compound; system; functional; isotropic ¹³C hyperfine coupling a [MHz]; axial ¹³C hyperfine coupling b (A∥ = a + 2b) [MHz]; net spin on the atom (in its Voronoi cell) [electrons]
diamond (C); point defect Co_C, charge -2, spin 3/2, about Td symmetry, nucleus: C with 4 C at 1.52 to 1.54 Å, 5.06 Å from the atom with the most spin, mean of 12 alike; DD-PBE0 on HSE06 geometries; 0.75; 0.24; 0.003